{"compound": "cubic BaCrF6", "space_group": "Fm-3m, no. 225", "system": "two-up, one-down spin sequence", "method": "PBEsol", "magnetic moment per atom [μB/atom]": 0.08}
{"compound": "W2VSnS8", "space_group": "Imm2", "system": "-2.25% biaxial strain in the (010) plane, other dimensions held", "method": "r2SCAN+D3(BJ)", "magnetic moment per atom [μB/atom]": 0.11}
{"compound": "rhombohedral Ca2MnI6", "space_group": "R-3, no. 148", "method": "rev-vdW-DF2", "magnetic moment per atom [μB/atom]": 0.56}
{"compound": "Pd3NiAu2", "space_group": "P4/mmm", "system": "spins alternating (110) planes", "method": "BLYP", "magnetic moment per atom [μB/atom]": 0.00}
{"compound": "La3TiAl2O9", "space_group": "P-3m1", "system": "+3% biaxial strain in the (11-20) plane", "method": "r²SCAN", "magnetic moment per atom [μB/atom]": 0.07}
{"compound": "hexagonal Ti2CrN", "space_group": "P6_3/mmc, no. 194", "method": "PBEsol", "magnetic moment per atom [μB/atom]": 0.40}
{"compound": "monoclinic LiLu2OsO6", "space_group": "P2_1/c, no. 14", "system": "at the lattice parameters of LiLa2OsO6", "method": "HSE06", "magnetic moment per atom [μB/atom]": 0.30}
{"compound": "C4H12Br4FeP", "space_group": "F-43m", "system": "-1% biaxial strain in the (001) plane", "method": "TASK", "magnetic moment per atom [μB/atom]": 0.23}